Computed values

Calculations on a Si atom (bonded to O and 3 C) of intact adsorbed SiMe3(OMe) on clean monoclinic ZrO2(-111) surface (adsorbed at a surface density of 0.75 × 10¹⁴ per cm²) with r²SCAN on r²SCAN+rVV10 geometries (remark: at best metastable, as a reacted form is lower) yield a Bader charge of Si (ground state) of 2.88 e, a Bader charge of Si (with the core hole, counting its charge) of 2.17 e and an adsorbate's gain of Bader electrons with the core hole (which overstates the charge transfer) of 0.10.
With r²SCAN on r²SCAN+rVV10 geometries, we obtain for a Si atom (bonded to O and 3 C) of intact adsorbed SiMe3(OMe) on pristine (001) facet of C54-type TiSi2 (adsorbed at a surface density of 0.64 × 10¹⁴ per cm²) (remark: the thin slab distorts; the surface is metastable, as it has a lower form; at best metastable, as a reacted form is lower; a bond of the surface opens; the hole is probably overscreened in this small cell) a Bader charge of Si (with the core hole, counting its charge) of 2.13 e and an adsorbate's gain of Bader electrons with the core hole (which overstates the charge transfer) of 0.35.